Q: What does PBEsol + spin-orbit coupling give for intermetallic WPt2 (space group Immm, #71)?
A: The ρ (I ∥ a) at 300 K is 8.8 micro-ohm cm, the b-axis resistivity at 300 K is 20 micro-ohm cm and the electrical resistivity along the c axis at 300 K is 43 micro-ohm cm.

Task: estimate the DFT-r2SCAN result for praseodymium titanium antimonide (Pr3TiSb5) (space group P63/mcm, #193).
Answer: ρ (I ∥ a) at 300 K 100 micro-ohm cm and electrical resistivity along the c axis at 300 K 28 micro-ohm cm

Q: What does DFT-r2SCAN give for molybdenum silicide (Mo2Si) (space group I4/mcm, #140)?
A: The ρ (I ∥ a) at 300 K is 50 micro-ohm cm and the electrical resistivity along the c axis at 300 K is 21 micro-ohm cm.

Q: What does DFT-r2SCAN give for intermetallic SrMg2Pd (space group Cmcm, #63)?
A: The ρ (I ∥ a) at 300 K is 18 micro-ohm cm, the b-axis resistivity at 300 K is 27 micro-ohm cm and the electrical resistivity along the c axis at 300 K is 12 micro-ohm cm.

Q: What does DFT-r2SCAN give for C14 Laves phase Cu3Mg2Si?
A: The ρ (I ∥ a) at 300 K is 10 micro-ohm cm and the electrical resistivity along the c axis at 300 K is 4.4 micro-ohm cm.

Q: What does DFT-PBEsol give for intermetallic Fe6Ga (space group R-3m, #166)?
A: The ρ (I ∥ a) at 300 K is 26 micro-ohm cm and the electrical resistivity along the c axis at 300 K is 35 micro-ohm cm.

Q: What does DFT-r2SCAN give for intermetallic CaGa2Al2 (space group I4/mmm, #139)?
A: The ρ (I ∥ a) at 300 K is 20 micro-ohm cm and the electrical resistivity along the c axis at 300 K is 50 micro-ohm cm.

Q: What does DFT-PBEsol give for Rh2MnSb (space group I4/mmm)?
A: The ρ (I ∥ a) at 300 K is 21 micro-ohm cm and the electrical resistivity along the c axis at 300 K is 8.9 micro-ohm cm.

Task: estimate the DFT-r2SCAN result for neodymium rhodium silicide (NdRhSi3) (space group I4mm, #107).
Answer: ρ (I ∥ a) at 300 K 28 micro-ohm cm and electrical resistivity along the c axis at 300 K 35 micro-ohm cm

Task: estimate the PBEsol + spin-orbit coupling result for intermetallic Ba2CuAu (space group Pmc21, #26).
Answer: ρ (I ∥ a) at 300 K 60 micro-ohm cm, b-axis resistivity at 300 K 72 micro-ohm cm and electrical resistivity along the c axis at 300 K 93 micro-ohm cm

Task: estimate the DFT-r2SCAN result for intermetallic BaAg (space group Pnma, #62).
Answer: ρ (I ∥ a) at 300 K 60 micro-ohm cm, b-axis resistivity at 300 K 41 micro-ohm cm and electrical resistivity along the c axis at 300 K 56 micro-ohm cm

Q: What does DFT-r2SCAN give for intermetallic Y3PdPt2In3 (space group P-62m, #189)?
A: The ρ (I ∥ a) at 300 K is 66 micro-ohm cm and the electrical resistivity along the c axis at 300 K is 22 micro-ohm cm.